DFT results

The Sb_In^{×} defect (next to 3 As, 2 In and 1 Sb) in triclinic In3AsSb2 [P1, no. 1] (36-atom cell, chemical potentials of the pure elements) was studied in HSE06 (remark: doubtful: it includes the strain energy of another functional's geometry), where its defect formation energy equals 0.37 eV.
Within HISS, orthorhombic Tl2SnTe5 [Fmmm, no. 69] (remark: doubtful: the k-mesh, or the interpolation on it, may be too coarse) is found to have a calculated widest gap near the Fermi level of 0.585 eV and a calculated gap between filled and empty levels of 0.585 eV. Measurements on Tl2SnTe5 (phase not stated) find a band gap of 0.25 eV (Seebeck curve shape).
The Nb_Ti defect in trigonal TiTaGe [P31m, no. 157] (1 in every 9 substituted) was studied in AM05 (remark: doubtful: it includes the strain energy of another functional's geometry), where its substitution energy equals 0.83 eV.
monoclinic YSc4AlN6(100) [C2/m, no. 12] (14.2 Å thick film) was studied in r2SCAN+D3(BJ) (remark: doubtful: the cell's symmetry or starting geometry may have kept it from a lower structure), where its surface energy equals 3.24 J/m2.
A neutral Sc vacancy (site 1 of 2) in YScN2 [C2/m] (32-atom cell, from the pure elements) was studied in PBEsol (remark: doubtful), where its defect formation energy equals 9.33 eV.
The V_C^{×} defect in trigonal Y2CI2 [P-3m1, no. 164] (45-atom host supercell) was studied in r2SCAN+D3(BJ) (remark: doubtful), where its net spin moment of the cell equals 0.499 μB and its largest spin moment on one atom equals 0.015 μB.
Within r²SCAN, the (101) surface of La3Ta2N6 [I4/mmm] (11.9 Å film) is found to have a work function of 2.43 eV.
Within SevenNet-0 (machine-learned potential), monoclinic RbLiZnO2 [C2/m, no. 12] is found to have a lowest optical phonon at the zone centre (negative if imaginary) of 43.93 cm⁻¹.
tetragonal Mg2Ga9Al [P4/mmm, no. 123] was studied in r²SCAN, where its density of states within about 0.4 eV of the Fermi level equals 0.354 states/eV per atom.
Within LDA, hexagonal Cu2Sn3(0001) [P63/mmc, no. 194] (12.6 Å thick film) is found to have a work function of 4.41 eV.
Within vdW-DF3-opt1, the (101) surface of HfGeO4 [I41/a] (4.4 Å film) is found to have an electron affinity of 3.72 eV.
Hf2AlN MAX phase(11-20) (7.9 Å thick film) was studied in r²SCAN, where its mean distance to the nearest neighbour equals 2.300 Å, its distance between the film's outermost nuclei equals 6.377 Å and its shortest distance between two atoms equals 2.082 Å.